Simulation summary

| compound | system | functional | remark | adsorption energy (negative if bound) [eV] |
|---|---|---|---|---|
| Ti(NMe2)4 adsorbed on Si(100)-(2×1), with one NH2 and one H on each dimer, and every NH2 on the same side of the row | undissociated, 0.85 molecules/nm² | RPBE-D3//r2SCAN+rVV10 | not checked against measurements | -0.68 |
| Zn(acac)2 adsorbed on α-cristobalite SiO2(101) with 4.9 single silanols per nm² | undissociated, 0.61 molecules/nm² | r2SCAN+rVV10 | this method missed its lab check | -1.31 |